Computed values

Calculations on the initial uptake of HfCl4 after the inhibitor diethyl disulfide (100 Pa; a layer with a one-molecule gap in each cell wherever it stays) on bare W(110) versus amorphous Si3N4 with 4.3 NH2 and 4.3 NH per nm² (precursor at 10 Pa) with transition-state theory on r²SCAN+rVV10 (no better than guessing on published processes) (remark: this method missed its lab check on sticking probabilities; first steps on ideal surfaces, not a film's selectivity; one patch of a glass that a learned potential made; the slab has a lower form; this approach missed its lab check on selectivity; uptake on Si3N4 may be too high; uptake on W(110) is rough) yield a log10 of the W(110)/Si3N4 uptake rate ratio at 150 °C of 0.0, a log10 of the W(110)/Si3N4 uptake rate ratio at 250 °C of -0.1 and a log10 of the W(110)/Si3N4 uptake rate ratio at 350 °C of -0.5.